Calculated properties

Compound & Case & Method & Remark & Result \\
\hline
amorphous Sc0.9Ba0.1O1.45 on 4H-SiC & - & r2SCAN with hybrid band edges & a learned potential made the glass & ΔEv (barrier for holes) 1.904 eV \\
tetragonal Ba2ZrO4(001)/cubic GeTe(100) interface & - & r2SCAN+rVV10 & - & W_sep 0.77 J/m2; minimum interfacial distance 2.01 Å; interface dipole potential -3.94 eV \\
fcc Ag(110)/monoclinic ZnV2O6(001) interface & - & r2SCAN+rVV10 & this method failed a lab check: work of separation & W_sep 0.72 J/m2 \\
cubic LuPd(110)/cubic Ag2O(110) interface & - & r2SCAN+rVV10 & - & minimum interfacial distance 2.05 Å; interface dipole potential -0.36 eV \\
cubic AlAs(110) with an orthorhombic Bi2SiO5(100) overlayer & - & r2SCAN+rVV10 with HSE06 band edges & - & valence band step from AlAs to Bi2SiO5 -2.31 eV \\
D03 Fe3Si(111)/trigonal SrMg2Sb2(0001) interface & - & r2SCAN+rVV10 & this method failed a lab check: work of separation & W_sep 2.05 J/m2 \\
hexagonal NbSe2(0001)/monoclinic Y2SiO5(10-1) interface & - & r2SCAN+rVV10 & this method failed a lab check: work of separation & W_sep 0.37 J/m2 \\
crystalline Cr3Al on amorphous Al2O3 with 2 O/nm² between them & - & r2SCAN meta-GGA & a learned potential made the glass; this method failed its lab check & metal gate effective work function 4.289 eV \\
zinc-blende BeTe(110)/cubic Si(110) interface & - & r2SCAN+rVV10 & - & W_sep 1.98 J/m2; minimum distance across the interface 2.20 Å; interface dipole energy -0.62 eV \\
cubic ZrMo2(110)/orthorhombic Au2O3(010) interface & - & r2SCAN+rVV10 with HSE06 band edges & this method failed a lab check: a barrier's change between two metals on one substrate & n-type SBH 1.63 eV; p-type SBH 0.87 eV \\
GaAsSb (Sb fraction 0.9375)–AlAsSb (Sb fraction 0.9375) heterointerface, coherently strained to (001)-oriented GaSb & - & HSE06 with spin–orbit coupling & - & conduction band step from GaAs0.0625Sb0.9375 to AlAs0.0625Sb0.9375 0.525 eV; valence band step from AlAs0.0625Sb0.9375 to GaAs0.0625Sb0.9375 0.477 eV; theoretical band gap Eg of GaAs0.0625Sb0.9375 0.500 eV; theoretical band gap Eg of AlAs0.0625Sb0.9375 1.502 eV \\
sulfur substituting for silicon at the Al(001)/Si(001) interface & sheet concentration of 1.69×10¹⁴ atoms/cm² & r2SCAN meta-GGA & the contact is strongly strained; a lone dopant may differ; an idealized interface; this method failed its lab check & relative energy when substituting for Si in the bulk-like region of Si (main interface site = 0) 2.51 eV; energy change on moving the solute from the main interface site to a substitutional site in the 6th Si atomic layer 2.33 eV; E_rel (substitutional, Si atomic layer 3, main interface site = 0) 1.78 eV; energy on the substitutional site in the first atomic layer of Si relative to the main interface site 0.00 eV; energy change on moving the impurity from the main interface site to a substitutional site in the second atomic layer of Al 0.25 eV; relative energy when substituting for Al in the bulk-like region of Al (main interface site = 0) 1.68 eV \\